rev-vdW-DF2 run on α-cristobalite SiO2(101) slab bearing 4.9 single silanols (≡Si-OH) per square nanometer of surface, band of the Zr-O stretch of OH bonded to Zr (the lower in wavenumber of 2 such; 2 modes per cell) at the reacting site before the step Zr-O-H* + Hf(NMe2)4 → Zr-O-Hf(NMe2)3* + HNMe2 (earlier: ZrCl4 binds at O-H and loses Cl as HCl, then H2O replaces the grafted group's Cl with OH, releasing HCl (three times)), cell covering 1.6 square nanometres finished: average bond length for the stretching mode = 2.034 angstrom
GGA-PBEsol run on amorphous Si3N4 with 4.3 NH2 and 4.3 NH per nm², band of the symmetric N-H stretch of weakly hydrogen-bonded NH2 bonded to Si (one mode per cell) at the reacting site after the step N-H* + SiMe3(NMe2) → N-SiMe3* + HNMe2, 1.2 nm² cell (remark: one small patch, and a learned potential made the glass; the product may have lower forms) finished: average bond length for the stretching mode = 1.030 angstrom
GGA-PBEsol run on hydroxylated m-HfO2(001) with 7.6 bridging OH/nm², band of the Hf-O stretch of O bonded to three Hf (mixed with the antisymmetric Hf-O stretch of OH bonded to two Hf; antisymmetric Hf-O stretch of O bonded to three Hf; the higher in wavenumber of 2 such; one mode per cell) at the reacting site after the step O-H* + O-HfCl3* → (O)2HfCl2* + HCl (earlier: HfCl4 binds at O-H and loses Cl as HCl; one surface proton had also moved), cell covering 1.1 square nanometres (remark: the product may have lower forms) finished: average bond length for the stretching mode = 2.092 angstrom
rev-vdW-DF2 run on Si(001)-(2×1) with its outermost layer of Ge, otherwise bare, band of the antisymmetric Si-H stretch of SiH2 bonded to two Ge (one mode per cell) at the reacting site before the step SiH2* → SiH* + H* (bridging neighbouring atoms of two dimers in one row (Ge and Ge)), cell covering 2.4 square nanometres finished: average bond length for the stretching mode = 1.504 angstrom
r2SCAN+rVV10 run on amorphous InGaZnO4 with 6.9 OH per nm², band of the antisymmetric N-C stretch of CH2 bonded to C and N (mixed with the rock of CH3 bonded to C; one mode per cell) at the reacting site before the step O-SiH2(NEt2)* + H2O → O-SiH2(OH)* + HNEt2 (earlier: SiH2(NEt2)2 binds at O-H and loses NEt2 as HNEt2), 1.2 nm² cell (remark: one small patch, and a learned potential made the glass) finished: average bond length for the stretching mode = 1.472 angstrom, longitudinal Cartesian force constant between the bonded atoms = 17.4 eV/Å², band composition (share of the assigned motion) = 44 %